formula; space group; case; method; remark; result; measured
cubic rubidium telluride; -; -1% uniaxial strain along [001]; DFT-PBEsol; -; theoretical band gap 1.90 eV; unstrained Rb2Te (phase not stated): band gap 3.3 eV
B2 CaCd; Pm-3m; -; RPBE; -; theoretical band gap 0.00 eV; -
tetragonal ZrTaC2; #123; -; DFT-PBE; doubtful; "density of states within about 0.4 eV of the Fermi level 0.289 states/eV per atom; energy of mixing from ZrC and TaC in the Fm-3m structure -9.024 meV/atom"; -
V; Im-3m; at 12 GPa; DFT-r2SCAN; -; electrons' mean free path at 300 K 1.574 nm; -
fcc hafnium; -; -; DFT-PBEsol; -; "elastic constant C44 68.06 GPa; Poisson's ratio (Hill average) 0.308; longitudinal speed of sound in a polycrystal 3.542 km/s; transverse speed of sound in a polycrystal 1.865 km/s; elastic Debye temperature 223.3 K"; "Hf (P63/mmc): longitudinal speed of sound 3671 m/s, or 3.671 km/s; Hf (hcp, P63/mmc): Poisson's ratio 0.289, transverse speed of sound 2000 m/s; Hf (hex, P63/mmc): Debye temperature 252 K"
tetragonal niobium phosphide; #109; at 3 GPa; DFT-PBEsol; -; "lattice constant a 3.308 Å; lattice constant c 11.19 Å; density 6.719 g/cm³; mean distance to the nearest neighbour 2.505 Å; shortest distance from P to its first shell of neighbours 2.505 Å; longest distance from P to its first shell of neighbours 2.512 Å"; "NbP (NbP type, room-temperature phase, I41md) at ambient pressure: a = 3.325, c = 11.38 Å; NbP (β, I41md) at ambient pressure: density 6.48 g/cm³"
δ-titanium hydride; #225; -; MACE-MPA-0 (machine-learned potential); -; lowest optical phonon at the zone centre (negative if imaginary) 1049 cm⁻¹; -
rock-salt lead selenide; -; -; DFT (LDA); -; theoretical smallest direct gap 0.153 eV; smallest direct gap 0.29 eV (rocksalt, 300 K)